Computed values

scalar-relativistic LDA predicts that a single gas-phase pair of neutral Ti and Bi atoms (pair energy minus the sum of the isolated-atom energies, lowest state found) (remark: not checked against measurements; lacks spin-orbit coupling, which matters here) has an interaction energy (1.1 Å apart) of 130.4 eV, an interaction energy (1.2 Å apart) of 87.33 eV, an interaction energy (1.3 Å apart) of 57.61 eV, an interaction energy (1.4 Å apart) of 37.81 eV, an interaction energy (1.5 Å apart) of 24.69 eV and an interaction energy (1.6 Å apart) of 15.73 eV.

PBE0-D3(BJ) on r2SCAN+rVV10 geometries gives the reaction Si-O + HF → Si-F + H-O of one molecule with one Si-O bond in SiOₓ (amorphous, x = 1.5, cell formula Si44O66) (attack on Si bonded to 3 O and 1 Si, at one 1.65 Å bond chosen for a low-energy TS, the leaving O linking 2 Si at 136°) (remark: the glass is a bond-switching model; the highest of 2 saddles) a computed gap of the cell at Γ (at the transition state) of 4.53 eV.

r2SCAN+rVV10 with HSE06 band edges predicts that a substitutional nitrogen impurity at the selenium site (NSe) in As2Se3 (arsenic(III) selenide) (space group C2/m) (4i Wyckoff site, 3 As neighbours, mean distance 2.59 Å, chemical potentials set to the elemental phases) (remark: not checked against measurements) has a formation energy with Fermi level in mid gap of 1.82 eV and a most stable charge with Fermi level in mid gap of -1 e.

r²SCAN predicts that a Ga atom (neighbours O at 1.83, 1.88 and 1.89 Å; H at 1.58 Å; nearest metal Ga at 2.99 Å; 1.58 Å from the defect) at an O vacancy holding two H (charge 0; as two H on metals; the missing O was bonded to 2 Ga and 1 Zn; nearest metals Ga at 1.7 Å, Zn at 2.0 Å, Ga at 2.0 Å, Ga at 3.1 Å and In at 3.4 Å) in amorphous In-Ga-Zn-O (In:Ga:Zn = 1:3:2) (remark: such values missed their lab check; a learned potential made the glass) has a quadrupole coupling C_Q of ⁷¹Ga of 19.4 MHz and a field-gradient asymmetry η of 0.82.

scalar-relativistic MP2 predicts that a single gas-phase pair of neutral O and Nb atoms (collision: head-on, energy: CM frame, electronic state: lowest found) (remark: not checked against measurements) has a distance of closest approach (at 1 eV) of 1.261 Å, a distance of closest approach (at 3 eV) of 1.231 Å, a distance of closest approach (at 10 eV) of 1.150 Å, a distance of closest approach (at 30 eV) of 1.017 Å, a distance of closest approach (at 100 eV) of 0.828 Å and a distance of closest approach (at 300 eV) of 0.643 Å.

r2SCAN+rVV10 predicts that NH2 on 1 ML H-capped Si(110) (one H atop each top Si) (not dissociated, surface concentration 0.80E14 cm-2) (remark: at best metastable, as a reacted form is lower in r2SCAN+rVV10; a bond of the surface opens) has a net Bader charge on the adsorbate of -0.74 e, a vacuum level shift on adsorption of -0.21 eV and a magnitude of the adsorbate's Hirshfeld spin moment of 0.14 μB.

r2SCAN ΔSCF on r2SCAN+rVV10 geometries predicts that a surface Ru atom (bonded to 9 Ru, and to N and Ta of the adsorbate; 0.2 Å above the adsorbate-free surface's top heavy atom) beside intact adsorbed Ta(NMe2)5 on bare Ru(0001) (coverage 0.99 per nm²) (remark: its lab check passed, but had no case like this; at best metastable, as a reacted form is lower) has a core-level Ru 3d5/2 binding energy (from the Fermi level, calibrated to one measured line) of 279.78 eV, a core-level Ru 3d5/2 binding-energy shift (relative to the substrate's own line) of -0.22 eV, an initial-state part of the Ru 3d5/2 shift (relative to the substrate's own line) of -0.24 eV and a final-state (screening) part of the Ru 3d5/2 shift (relative to the substrate's own line) of 0.02 eV.

HSE06 on r2SCAN geometries gives an O atom (bonded to 3 In and 1 Zn; 2.99 Å from the defect) at an O vacancy holding one H (charge -1; as H on metal; the missing O was bonded to 2 In, 1 Ga and 1 Zn; nearest metals Ga at 1.9 Å, Zn at 1.9 Å, In at 2.1 Å, In at 2.3 Å and In at 3.7 Å) in amorphous In-Ga-Zn-O (In:Ga:Zn = 3:1:2) (remark: such values missed their lab check; a learned potential made the glass; metals trap two of the electrons, and in HSE06 such forms are almost never as stable as charge +1) a quadrupole coupling C_Q of ¹⁷O of 2.10 MHz.

r2SCAN ΔSCF on r2SCAN+rVV10 geometries predicts that an F atom (in F5W; bonded to W; one of 5 alike) of reacted WF6 (split into F5W (on O) and F (on Si)) on dehydrated amorphous SiO2 with strained, exposed Si sites and 1.4 free OH/nm² (adsorbed at an areal density of 0.69/nm²) (remark: its lab check passed, but had no case like this; one small patch, and a learned potential made the glass; the surface is metastable, as it has a lower form; other products may be lower; less sure, as electrons probably drifted into a level that the hole pulls down) has a core-level F 1s binding energy (from the vacuum level of the adsorbate-free surface, calibrated to one measured line) of 692.02 eV.

HSE06 predicts that an interstitial lithium atom (Li_{i}) in β-moly disilicide (space group P6222) has a distance from the Li atom to its nearest neighbour, Si (charge +1) of 1.99 Å.

HSE06 on r2SCAN geometries predicts that an O atom (neighbours Zn at 1.90 Å (which has 4 O), Zn at 1.93 Å (4 O), In at 2.08 Å (5 O); 2.77 Å from the defect) at an O vacancy holding two H (charge 0; as two H on metals; the missing O was bonded to 1 In and 3 Zn; nearest metals Zn at 1.9 Å, Zn at 2.1 Å, Zn at 2.2 Å, In at 2.3 Å and Zn at 3.0 Å) in indium zinc oxide (amorphous, 1 In per 3 Zn) (remark: such values missed their lab check; a learned potential made the glass) has a quadrupole coupling C_Q of ¹⁷O of 5.14 MHz and a field-gradient asymmetry η of 0.57.

r2SCAN + harmonic transition-state theory predicts that host Si-O bond close to the interface of an amorphous HfO2 film on amorphous SiO2 (1.3 Å into the amorphous SiO2 from interface 1, total charge 0, reaction: Si-O + a free H atom → Si• + H-O) (remark: one path at one site in one model; the bonds that change differ from those named; the path may cross electronic states; an end point may not be fully relaxed; more than one step, with one saddle converged; only H's modes are counted; no tunnelling; not checked against measurements) has a kinetic isotope effect on the forward rate, hydrogen over deuterium (at 125 °C) of 1.1 and a kinetic isotope effect on the forward rate, hydrogen over deuterium (at 400 °C) of 1.3.